Computed values

crystal & system & theory & remark & shortest nonbonded Cl···Se distance between adsorbate Cl and surface Se [Å] & largest change in W-Cl bond length on adsorption [Å] \\
\hline
WCl5 adsorbed on a free monolayer of WSe2 & coverage 0.66 per nm², intact & r²SCAN+rVV10 & the gap nearly closes, so it's sensitive to the cell and method & 3.63 & 0.012 \\